Calculated properties

MgCd(AsO4)F (space group C2/c) was studied in HSE06 hybrid DFT, where its theoretical E_gap equals 4.44 eV.
La2Ce3YN6 (space group C2/m) was studied in r2SCAN meta-GGA, where its theoretical E_gap equals 0.00 eV.
Within r2SCAN meta-GGA, Sc6InGa2 (space group Immm) is found to have a theoretical E_gap of 0.00 eV.
Within r²SCAN+U, Cs2U3WO12 (space group C2/m) is found to have a theoretical E_gap of 1.51 eV.
Within r²SCAN+rVV10, C10H9ClN2O6 (space group P-1) is found to have a theoretical E_gap of 2.97 eV.
PtSnTe4 (space group P2/m) was studied in HSE06 hybrid DFT, where its theoretical E_gap equals 0.00 eV.
Within HSE06 hybrid DFT, CaSn3Se4 (space group Pm) is found to have a theoretical E_gap of 0.62 eV.
Within HSE06 hybrid DFT, Rb2Pa2NpSe6 (space group C2/m) is found to have a theoretical E_gap of 0.33 eV.
ordered Cs0.75K0.25Te (space group Immm) was studied in r²SCAN+rVV10, where its theoretical E_gap equals 0.66 eV.
Sr5SnS6 (space group C2/m) was studied in r²SCAN+rVV10, where its theoretical E_gap equals 2.30 eV.
Cs5AuBr4 (space group I4/mmm) was studied in HSE06 hybrid DFT, where its theoretical E_gap equals 3.23 eV.
Within HSE06 hybrid DFT, CsRbGa2As2O7 (space group Imm2) is found to have a theoretical E_gap of 4.81 eV.
Na2Li(NH2)3 (space group P42/m) was studied in HSE06 hybrid DFT, where its theoretical E_gap equals 3.99 eV.
PmCu3S3 (space group R-3) was studied in r2SCAN meta-GGA (remark: 4f levels left out), where its theoretical E_gap equals 1.23 eV.
Within r2SCAN meta-GGA, Ta4CrMn3 (space group P4/mmm) is found to have a theoretical E_gap of 0.00 eV.
La2Zn2Ge (space group C2/m) was studied in r2SCAN meta-GGA, where its theoretical E_gap equals 0.00 eV.